Simulation summary

Within AM05, Li2RhPtGa4 (R-3m) (remark: doubtful: it includes the strain energy of another functional's geometry) is found to have a heat of formation of -0.6 eV atom⁻¹.